Calculated properties

TaNbPt2S6Se2 (Cm) (-4.5% biaxial strain in the (001) plane) was studied in rVV10, where its density of states within about 0.4 eV of the Fermi energy equals 0.390 states/eV per atom, its energy relative to the unstrained structure equals 29.84 meV per atom and its avg. in-plane stress (+ = tension) equals -5.553 GPa. the Sc-Ni-Cu compound Sc3NiCu2 (Cmmm, no. 65) (P = 4 GPa) was studied in r²SCAN, where its a equals 4.487 Å, its lattice constant b equals 13.41 Å, its c lattice constant equals 3.168 Å, its calculated density equals 5.584 g/cm^3, its average nearest-neighbor distance equals 2.718 Å and its minimum first-shell distance around Ni equals 2.695 Å. MoCl6 (R-3) (at 8 GPa) was studied in r2SCAN+rVV10 (remark: without LO-TO splitting), where its top zone-centre optical mode equals 425 cm⁻¹. Au4Cu2Ga (I4/mmm) was studied in PET-OMat-S (machine-learned potential) (remark: doubtful: it relaxed to a cell whose proportions differ from the given one's by over 8%), where its lowest optical-branch frequency at the BZ center (negative for an imaginary mode) equals 11.65 cm⁻¹. the Ca-Ir-Ga-Mg compound CaIrGaMg (R3m, no. 160) was studied in GGA-PBEsol (remark: without LO-TO splitting), where its top zone-centre optical mode equals 357 cm⁻¹. the In-Sn compound InSn2 (Pnnm, no. 58) (fixed AuSn2 cell) was studied in DFT-LDA (remark: doubtful), where its density of states within about 0.2 eV of the Fermi energy equals 0.583 states/eV per atom. In4PSb3 (P3m1, no. 156) was studied in HSE12+SOC, where its mean atomic volume equals 32.3 A^3/atom. Within rev-vdW-DF2, Sc2GeSe (R-3m, no. 166) (fixed Sc2GeS cell) is found to have a density of states within about 0.2 eV of the Fermi energy of 0.256 states/eV per atom and an average Fermi velocity of 5.049 10⁵ m/s. the calcium aluminum tantalum oxide Ca2AlTaO6 (Fm-3m, no. 225) was studied in SG4, where its elastic modulus C44 equals 103.7 GPa, its VRH Poisson's ratio equals 0.256, its longitudinal sound velocity v_l (polycrystalline) equals 7.684 km s⁻¹, its transverse elastic wave velocity in the polycrystal equals 4.404 km s⁻¹ and its Debye temperature from elastic constants equals 649.7 K. ScAlGa (Cmcm) was studied in GGA-PBEsol, where its E_form equals -0.53 eV/atom. the sodium aluminum telluride NaAlTe2 (I-42d, no. 122) was studied in GGA-PBEsol, where its directional harmonic mean hole mass ⟨1/m_h*⟩⁻¹ equals 0.444 m_e, its elastic modulus C11 equals 48.01 GPa, its elastic modulus C12 equals 20.79 GPa, its elastic modulus C13 equals 20.18 GPa and its elastic modulus C33 equals 17.43 GPa. Within HSE, the zirconium titanium carbide ZrTiC2 (P-3m1, no. 164) (remark: without LO-TO splitting) is found to have a top zone-centre optical mode of 697 cm⁻¹.